First-principles data

Compound, Space group, Case, Theory, Remark, Result
tetragonal CdMg6O8Zn, P4/mmm, "+1.5% (001) biaxial strain, out-of-plane dimension fixed", HSE06@PBE, -, calculated smallest direct gap 4.235 eV
BiInSb2Te6, -, "freestanding sheet, under an in-plane biaxial strain of +1.2%", DFT (PBEsol), doubtful, electron affinity 4.66 eV
trigonal AgIn, P3m1, -, SCAN, -, density of states within about 0.2 eV of the Fermi level 0.305 states/eV per atom; mean Fermi velocity 10.60 10⁵ m/s
NiZnTi2O6, R3, -, SevenNet-0 (machine-learned potential), -, lowest optical phonon at the zone centre (negative if imaginary) 125.8 cm⁻¹
tetragonal C2GdRh, P41, -, PBE+U, -, net moment 1.77 μB/atom
trigonal Si2Sn2Sr, P-3m1, under uniaxial strain of +1.5% in the [0001] direction, DFT (PBE), doubtful, density of states within about 0.2 eV of the Fermi level 0.272 states/eV per atom
orthorhombic AlAs3Ga5P3, Pmm2, under uniaxial strain of -2% in the [001] direction, PET-OMat-S (machine-learned potential), -, "energy relative to the unstrained cell 2.148 meV/atom; uniaxial stress, positive in tension -1.526 GPa"
Rb2CrF6, Fm-3m, +3% biaxial strain in the (001) plane, DFT (PBEsol), -, "spin polarisation near the Fermi level 100 %; largest spin moment on one atom 1.885 μB; energy relative to the unstrained cell 1.398 meV/atom; mean in-plane stress, positive in tension 0.721 GPa"